Nb$_{2}$Sn$_{3}$Zr$_{3}$ [P6$_{3}$/mcm, No. 193], neutral niobium vacancy, 32-atom host supercell
functional: r2SCAN
mean outward shift of the defect site's first shell of neighbours: -0.070 Å
largest shift of a host atom: 0.103 Å

Al$_{4}$NiSc$_{2}$Si$_{2}$ [I4/mmm, No. 139]
functional: LDA
remark: doubtful: it includes the strain energy of another functional's geometry
formation energy: -0.6 eV/atom

Al$_{6}$Ge$_{2}$Pd [P31m, No. 157], neutral aluminum vacancy (12-fold site), 27-atom supercell, referenced to the pure elements
functional: r2SCAN
formation energy: 0.1 eV

Co$_{3}$GeY$_{2}$ [R$\bar{3}$m, No. 166], scandium dopant on an yttrium site, 1 of 8 replaced
functional: HSEsol+SOC
density of states within about 0.4 eV of the Fermi level: 0.469 states/eV per atom

Be$_{17}$Ta$_{2}$ [R$\bar{3}$m, No. 166], neutral tantalum vacancy, 38-atom host supercell
functional: revTPSS
density of states within about 0.4 eV of the Fermi level: 0.181 states/eV per atom

PdPtScZr [F$\bar{4}$3m, No. 216], (110) face, film thickness 4.6 Å
functional: PBEsol
density of states within about 0.2 eV of the Fermi level: 0.853 states/eV per atom

Sr2Ag4ZnSn3 [P-4m2], neutral Ag vacancy (site 3 of 3), 30-atom cell
functional: optB88-vdW
density of states within about 0.4 eV of the Fermi level: 0.467 states/eV per atom

Mo$_{4}$Nb$_{5}$W [P4/mmm, No. 123]
functional: HSE06
remark: doubtful: it includes the strain energy of another functional's geometry
formation energy: -0.1 eV/atom